First-principles data

(101)-oriented Zr₂Si surface [I4/mcm, tetragonal], 6.2 Å film | LDA | density of states within about 0.2 eV of the Fermi energy: 1.034 states/eV per atom
BPC₂ [P222₁, orthorhombic] | PET-OMat-S (machine-learned potential) | mean atomic volume: 8.3 Å^3/atom
Au₄N₃Br₃ [C2, monoclinic] | GGA-PBE | formation energy from the elements: 0.86 eV/atom
(001)-oriented rutile VO₂ surface [P4₂/mnm, tetragonal], 7.0 Å film | GGA-PBEsol | workfunction: 4.71 eV; vs observed: VO2 (P21/c): work function 4.81 eV